Simulation summary

At the r2SCAN level, the Si-Al pair (Si_Y–Al_Y) in cubic Y2O3 (Q = -1 e, one Y site with CN = 6, d(Y–O) = 2.28 Å, the other with CN = 6, d(Y–O) = 2.25–2.33 Å) shows a Bader charge of one Y atom 4.6 Å from the defect center of 2.19 e, a Bader charge of one Y atom 4.7 Å from the defect center of 2.19 e, an average net Bader charge of 2 yttrium atoms at a distance of 4.9 Å from the defect centre of 2.20 e, a Bader charge of one O atom 5.1 Å from the defect center of -1.46 e and a Bader charge of one Y atom 5.4 Å from the defect center of 2.20 e.
According to DD-r²SCAN, W on In's site next to interstitial O in InGaZnO4 (space group P2/m) (with its cations ordered, on the In site with 6 O neighbours at a mean 2.19 Å, net spin 0 μB at charge +3 and 1 μB at charge +2, in a metastable form at charge +2) (remark: one charge is never the lowest (negative U); such barriers missed their lab check, and real ones can be far lower) has a Marcus barrier for electron capture in charge state +3 of 0.05 eV, a classical activation energy for hole capture at charge +2, from the CC diagram of 0.87 eV and a Marcus barrier for hole capture in charge state +2 of 0.60 eV.
At the r2SCAN level, the H-vacancy pair (H_i–V_N) in AlN (Cs geometry, charge q = -2) shows an average distance between the defect H atom and 2 neighboring Al atoms of 1.622 angstrom and a net spin magnetic moment of 0 Bohr magnetons.
According to transition-state theory on HSE06-D3(BJ)//r²SCAN+rVV10, the reaction O-H* + ZrI4 → O-ZrI3* + HI (first ligand exchange) on hydroxylated α-Al2O3(0001), with 15.3 bridging OH per nm² (cell area 1.37 nm²) (remark: r2SCAN+rVV10 missed its lab check on barriers; a higher saddle may lie on the way; a lower path may exist) has a base-10 log of the elementary-step rate constant, in s⁻¹, from the adsorbed initial state at 100 °C of -9.6, a base-10 log of the elementary-step rate constant, in s⁻¹, from the adsorbed initial state at 200 °C of -4.8, a base-10 log of the elementary-step rate constant, in s⁻¹, from the adsorbed initial state at 300 °C of -1.6 and a base-10 log of the elementary-step rate constant, in s⁻¹, from the adsorbed initial state at 400 °C of 0.6.
According to optB88-vdW on rev-vdW-DF2 geometries, an ordered monolayer of the sulfonic acid C8H18O3S (R-SO3H → RSO3* + H*, R = octyl, H* on a surface anion) on bare hexagonal La2O3(0001) (4.99 molecules per nm², 2 per cell) (remark: not checked against measurements; includes a rearrangement of the surface) has a per-molecule reaction energy ΔEr (from the uncoated surface and gaseous reactant, ΔEr < 0 favorable) of -2.80 eV.
At the transition-state theory on r²SCAN+rVV10 level, Pt/Cu(110) (single adatom, 3% biaxial tensile strain) (remark: not checked against measurements; the adatom is metastable, as it's lower once it enters or rearranges the surface) shows a site-to-site jump frequency per path along the second-easiest direction at 25 °C of 1.6e-20 s⁻¹, a site-to-site jump frequency per path along the second-easiest direction at 100 °C of 4.3e-14 s⁻¹, a site-to-site jump frequency per path along the second-easiest direction at 250 °C of 9.2e-07 s⁻¹ and a site-to-site jump frequency per path along the second-easiest direction at 400 °C of 0.011 s⁻¹.
At the HSE06 level, the S-O pair (S_C–O_C) in diamond (C) (charge +1, spin 1/2, about Cs symmetry, nucleus: S with 3 C at 1.68 to 1.72 Å, part of the defect, 2.71 Å from the atom with the most spin) (remark: the isotropic part lacks core polarization) shows an isotropic hyperfine parameter a for ³³S of 26.1 MHz and a uniaxial hyperfine constant (A∥ − a)/2 of sulfur-33 of 2.14 MHz.
According to r²SCAN + T-matrix and Boltzmann transport, Cu on Hf's site in monoclinic HfO2 (space group P21/c) (charge -2, 1 unpaired electron, Cu relaxed off the site, no free-carrier scattering, 1e20 defects/cm³, averaged over directions) (remark: this method missed its lab check on dopants that give free carriers; the defect's scattering is probably a little low; leaves out scattering by the defect's spin or reorientation; the host's anharmonic force constants fit less well than usual) has a phonon thermal conductivity at room temperature with defect-induced force-constant changes but no mass difference of 9.85 W/(m·K).
At the r²SCAN ΔSCF level, a hydroxyl's O at interstitial H (charge +1) in a-In–Ga–Zn–O with cation ratio In:Ga:Zn = 4:1:1 (remark: a learned potential made the glass; some sites aren't minima in HSE06; some sites include a lasting rearrangement of the glass) shows a site-to-site variation (1σ) in the O 1s core-level shift across 30 sites of 0.41 eV.
According to r²SCAN+rVV10, the band of the Si-H stretch of SiH bonded to three Si (3 modes per cell) at the reacting site before the step Si-H* + Hf(NEt2)4 → Si-Hf(NEt2)3* + HNEt2 on Si(100)-(2×1), with one H on each dimer atom (1.2 nm² cell) (remark: not checked against measurements) has an IR intensity per cell with the field normal to the surface of 53 km/mol.
At the r²SCAN+rVV10//rev-vdW-DF2 level, the reaction Co(tmeda)Cl2* → Co(CH3N(CH2)CH2CH2N(CH3)CH3)Cl2* + H* on Si-terminated CoSi2(111) precovered with 2.7 N(CH3)2 per nm² (1.49 nm² cell, tmeda: tetramethylethylenediamine) (remark: the same calculation in rev-vdW-DF2 missed its lab check on clean surfaces' barriers; the clean surface was searched harder than the layer; it binds differently on the clean surface; further bonds break past the saddle) shows a change in transition-state energy from the clean surface, with both energies relative to the gas of 1.31 eV.
According to r²SCAN+rVV10, a bilayer of GaSe-type Ga2SSe (S-Ga-Ga-Se from the bottom) in AbbA CaaC stacking (bottom-up stacking notation, uppercase anions) (remark: not checked against measurements) has a VB maximum position w.r.t. the vacuum above the slab (at 0.17 of the Γ→K segment) of -5.730 eV, a VBM weight on layer 1 from the bottom of 65 %, a VBM weight on layer 2 from the bottom of 35 %, a CB edge position (M point) vs. top vacuum level of -3.601 eV, a contribution of layer 1 from the bottom to the conduction band minimum of 11 % and a contribution of layer 2 from the bottom to the conduction band minimum of 89 %.
At the r²SCAN with semicore states level, a Ga atom (bonded to 5 O at 1.84 to 2.25 Å) in amorphous Ga2O3 (defect-free, quenched sample 5) (remark: such values missed their lab check; a learned potential made the glass) shows a ⁷¹Ga quadrupolar coupling constant C_Q of -23.6 MHz.
At the rev-vdW-DF2 level, the reaction Ru(C6H6)(chd)* → Ru(chd)* + C6H6* on Ru(10-15) precovered with 1.2 chd per nm² (1.69 nm² cell, chd: 1,3-cyclohexadiene) (remark: this method missed its lab check on clean surfaces' barriers; an adsorbate's ring lies on the surface, and has nearly left its metal; DFT didn't follow the whole path) shows an activation energy (Ea) relative to the adsorbed reactant state of 0.21 eV.
According to PBEsol, the band of the Si-O stretch of OH bonded to Si (mixed with the motion of the slab's own bonds; 3 modes per cell) at the reacting site after the step Hf-O-H* + ZnEt2 → Hf-O-ZnEt* + C2H6 (earlier: HfCl4 binds at O-H and loses Cl as HCl, then H2O replaces the grafted group's Cl with OH, releasing HCl (three times)) on α-cristobalite SiO2(101) with 4.9 single silanols per nm² (1.6 nm² cell) (remark: not checked against measurements; another conformer than in r2SCAN+rVV10; the product may have lower forms; rough, from few k-points) has an infrared intensity per cell, sum of the two in-plane polarizations of 280 km/mol.
At the r²SCAN+rVV10 level, a short-circuited Pt(111)/wurtzite Al0.67Sc0.33N(0001)/Pt(111) capacitor (8 cation planes thick, ordered alloy with zigzag chains of the rarer cation, fcc Pt strained to fit the film, abrupt single-domain model, polarized from bottom to top, with one added N atom in the top electrode, one per 55 Å², neutral cell, planes counted from the interface that the polarization points away from) (remark: not checked against measurements) shows a mean Bader charge per cation in cation plane 1 of 2.23 e, a mean Bader charge per cation in cation plane 2 of 2.23 e, a mean Bader charge per cation in cation plane 3 of 2.23 e, a mean Bader charge per cation in cation plane 4 of 2.23 e, a mean Bader charge per cation in cation plane 5 of 2.23 e and a mean Bader charge per cation in cation plane 6 of 2.23 e.